Computed values

A (010)-oriented surface of CsKPt₂O₄ (No. 38) (film 5.1 angstroms in thickness) was studied in r²SCAN (remark: doubtful), where its density of states within about 0.2 eV of the Fermi level equals 0.502 states/eV per atom. A (110)-oriented surface of Ti₅Ru₄Rh (No. 123) (film 4.3 angstroms in thickness) was studied in HSE, where its density of states within about 0.2 eV of the Fermi level equals 0.527 states/eV per atom. Within r²SCAN, a (001)-oriented film of BaMgAg (thickness ≈ 9 Å, indices referred to the ordered cell, Sr substituted for the outermost Ba) (remark: doubtful) is found to have a density of states within about 0.2 eV of the Fermi level of 0.644 states/eV per atom. A (112̄0)-oriented film of CTa₂ (thickness ~8 Å, Sc replacing the outermost Ta atoms) was studied in LDA, where its density of states within about 0.2 eV of the Fermi level equals 0.887 states/eV per atom. Within GGA-PBEsol, a (100)-oriented surface of TaVGe (No. 129) (film 7.1 angstroms in thickness) is found to have a density of states within about 0.2 eV of the Fermi level of 0.895 states/eV per atom. Within GGA-PBEsol, a (010)-oriented surface of ScPt₂Si (No. 63) (film 4.9 angstroms in thickness) is found to have a density of states within about 0.2 eV of the Fermi level of 0.537 states/eV per atom. A (112̄0)-oriented film of Ta₂Nb₂C₃ (thickness ≈ 8 Å, indices referred to the ordered cell, Ti substituted for the outermost Ta) was studied in r²SCAN, where its density of states within about 0.2 eV of the Fermi level equals 0.541 states/eV per atom. A (112̄0)-oriented surface of Ru₃Ni (No. 187) (film 8.0 angstroms in thickness) was studied in HSE, where its density of states within about 0.2 eV of the Fermi level equals 0.787 states/eV per atom. Within r²SCAN, the (0001) surface of NiSnSb (R-3m) (7.0 Å film) is found to have a density of states within about 0.2 eV of the Fermi level of 0.636 states/eV per atom. A (001)-oriented surface of Pd₆NiIn₅ (No. 71) (film 12.9 angstroms in thickness) was studied in HSE, where its density of states within about 0.2 eV of the Fermi level equals 0.380 states/eV per atom. Within HISS, a (112̄0)-oriented surface of LaAuAs (No. 156) (film 8.8 angstroms in thickness) is found to have a density of states within about 0.2 eV of the Fermi level of 0.230 states/eV per atom. A (100)-oriented surface of Rh₂Ge (No. 62) (film 5.4 angstroms in thickness) was studied in GGA-PBEsol, where its density of states within about 0.2 eV of the Fermi level equals 0.927 states/eV per atom. The (001) surface of Nb2W8Mo (C2/m) (13.7 Å film) was studied in rev-vdW-DF2, where its density of states within about 0.2 eV of the Fermi level equals 0.748 states/eV per atom. Within r2SCAN+SOC, a (0001)-oriented surface of Ti₂Pd₂Sn (No. 166) (film 4.7 angstroms in thickness) is found to have a density of states within about 0.2 eV of the Fermi level of 0.587 states/eV per atom, a largest spin moment on one atom of 0.594 μB and a largest orbital moment on one atom, in size of 0.016 μB. A (100)-oriented surface of NbMo₄ (No. 87) (film 10.6 angstroms in thickness) was studied in SCAN+rVV10, where its density of states within about 0.2 eV of the Fermi level equals 0.859 states/eV per atom. Within GGA-PBEsol, a (0001)-oriented surface of RhPt₃Pd₃ (No. 148) (film 9.0 angstroms in thickness) is found to have a density of states within about 0.2 eV of the Fermi level of 2.016 states/eV per atom. A (101̄0)-oriented surface of Sc₃Ir₂Co (No. 164) (film 11.6 angstroms in thickness) was studied in SOGGA, where its density of states within about 0.2 eV of the Fermi level equals 0.589 states/eV per atom, its spin polarisation near the Fermi level equals -1.95 % and its largest spin moment on one atom equals 0.719 μB. A (101)-oriented surface of SrFe₂P₂ (No. 139) (film 10.7 angstroms in thickness) was studied in GGA-PBEsol, where its density of states within about 0.2 eV of the Fermi level equals 0.714 states/eV per atom, its spin polarisation near the Fermi level equals -38.03 % and its largest spin moment on one atom equals 1.595 μB. A (110)-oriented surface of RuNi₄Ga₅ (No. 123) (film 6.2 angstroms in thickness) was studied in r2SCAN+rVV10, where its density of states within about 0.2 eV of the Fermi level equals 0.545 states/eV per atom. Within HSE, the (100) surface of In3SbTe2 (Immm) (8.6 Å film) is found to have a density of states within about 0.2 eV of the Fermi level of 0.224 states/eV per atom. Within GGA-PBEsol, a (001)-oriented surface of AuZn (No. 198) (film 10.0 angstroms in thickness) is found to have a density of states within about 0.2 eV of the Fermi level of 0.299 states/eV per atom. Within GGA-PBEsol, BaIn3Bi (I4mm) is found to have a density of states within about 0.2 eV of the Fermi level of 0.449 states/eV per atom, an elastic constant C11 of 32.57 GPa, an elastic constant C12 of 42.54 GPa, an elastic constant C13 of 31.96 GPa, an elastic constant C33 of 50.47 GPa and an elastic constant C44 of -1.72 GPa. Within HSE, a (100)-oriented surface of ordered W₀.₇₅Mo₀.₂₅C (No. 44) (film 7.2 angstroms in thickness) (remark: doubtful) is found to have a density of states within about 0.2 eV of the Fermi level of 0.249 states/eV per atom. SrMg₅Pd₂ (No. 71) was studied in r²SCAN, where its density of states within about 0.2 eV of the Fermi level equals 0.491 states/eV per atom.